Simulation summary

compound & case & theory & remark & lowest formation energy plus long-range migration barrier (charge +1) [eV] \\
\hline
H_i in amorphous InGaZnO4 with a low mass density of 5.24 g/cm³ & sample mean, E_F at the conduction-band edge, referenced to ½H2 & DFT-r2SCAN & a learned potential made the glass; the activation energy is too high, to judge by measurements & 0.16 \\